Simulation summary

Calculations on CH₃CH₂CH₂CH₃(a) → CH₃CH₂CH₂CH₂(a) + H(a) on the W(110) facet with harmonic transition-state theory on RPBE//rev-vdW-DF2 (remark: the reactant is unbound in this method, so this means little) yield a log10 of the forward rate constant in s⁻¹ at 200 °C of 4.3, a log10 of the forward rate constant in s⁻¹ at 300 °C of 5.7 and a log10 of the forward rate constant in s⁻¹ at 400 °C of 6.7.
With PBEsol + Landauer transport, we obtain for the asymmetric 33.6° grain boundary (-2 -13 5)/(-3 -3 2) (Σ33) in L12 Al3Sc (remark: the same calculation in r2SCAN missed its lab check on pure metals' clean boundaries; a lower structure may exist; a form of nearly equal energy has another resistance) an area-normalized resistance of 1.90 fΩ m², a mean electron reflectance with the (-2 -13 5) grain as the incident side of 52.9 %, a mean electron reflectance with the (-3 -3 2) grain as the incident side of 50.8 % and a Landauer G/A of 0.2729 ×10¹⁵ S/m².
Calculations on Zn at the Ru(0001)/Si-terminated 3C-SiC(111) coincidence interface (1 solute per 0.76 nm², 4:3 surface unit cell match, twist angle 30°, SiC strain 1.4% and 1.4%) with RPBE (remark: the same calculation in r2SCAN missed its lab check; an idealized interface, with no sites tried inside the SiC; includes a transfer of charge that parted faces wouldn't have) yield a Δ(2γ_int) per solute atom in the Rice-Wang model, solute on the SiC fracture surface (negative = embrittling) of -0.94 eV.
With LAK + defect scattering theory, we obtain for a native Ru interstitial (Ruᵢ) in AlRu (Pm-3m, #221) (remark: not checked against measurements; may not be converged with the cell's size; a host atom left its site as it relaxed) a dρ_0/dc (c → 0) of 22.3 μΩ cm per at.%.
Calculations on N on O's site in a stack of amorphous Al2O3 between TaN(001) electrodes with 4.8 more O per nm² (2.1 Å from the electrode's outer plane at interface 1, at a site bonded to 2 Al + 1 Ta, 8.0×10¹³ per cm²) with r2SCAN meta-GGA (remark: one site in one model; only its sign was checked against measurements) yield a ΔΦ_e, positive for increasing effective work function of 0.03 eV.
With harmonic transition-state theory on optB88-vdW//rev-vdW-DF2, we obtain for the reaction SiClI2* → SiI2* + Cl* on Co/Si-terminated CoSi2(110) (remark: the same calculation in rev-vdW-DF2 missed its lab check on barriers) a log10 of the forward rate constant in s⁻¹ at 200 °C of 8.5, a log10 of the forward rate constant in s⁻¹ at 300 °C of 9.2 and a log10 of the forward rate constant in s⁻¹ at 400 °C of 9.7.
Calculations on free-standing 2H-MoS₂ monolayer with Cu at the S site with dielectric-dependent range-separated hybrid r²SCAN (remark: such values missed their lab check) yield an E(0/1+) - E_VBM of 1.04 eV, an E_CBM - E(0/1+) of 1.71 eV, a (+1/0) transition level referenced to vacuum of -5.62 eV, an E(1-/0) - E_VBM of 2.02 eV, an E_CBM - E(1-/0) of 0.73 eV and a (0/-1) transition level referenced to vacuum of -4.64 eV.
Calculations on a shorted MIM capacitor with a wurtzite AlN(0001) dielectric and Pt(111) electrodes (t_FE = 10 cation layers, Pt (FCC) strained to match the FE, single domain, abrupt metal/FE interfaces) with PBEsol on r²SCAN+rVV10 geometries (remark: the same calculation in HSE06 missed its lab check; an electrode reconstructed) yield an electron barrier Φ_e at the interface with negative bound polarization charge of 2.96 eV, an electron Schottky barrier height with polarization pointing toward the interface of 2.99 eV, a Schottky barrier for holes Φ_Bp (P away from the contact) of 1.26 eV and a Φ_p (P pointing toward the interface) of 1.24 eV.